{"compound": "MnAs2O6", "space_group": "P-31m", "method": "r2SCAN", "gain of a spin spiral over the lowest collinear order [meV per magnetic atom]": 0.2}